crystal & theory & remark & Schottky barrier Φn [eV] & Schottky barrier Φp [eV] \\
\hline
P63/mmc Ti2AlC(0001) on C2/m ZnV2O6(10-1) & r²SCAN+rVV10 with HSE06 band edges & this method failed a lab check: a barrier's change between two metals on one substrate & 0.402 & 3.18 \\